tricalcium tellurate (space group R-3); DFT-r2SCAN; √⟨u_c²⟩ of Ca at 298 K: 0.079 Å; 298 K rms displacement ⟨u_⊥c²⟩^(1/2) of calcium atoms: 0.073 Å; √⟨u_c²⟩ of Te at 298 K: 0.061 Å; 298 K rms displacement ⟨u_⊥c²⟩^(1/2) of tellurium atoms: 0.057 Å; √⟨u_c²⟩ of O at 298 K: 0.085 Å; 298 K rms displacement ⟨u_⊥c²⟩^(1/2) of oxygen atoms: 0.081 Å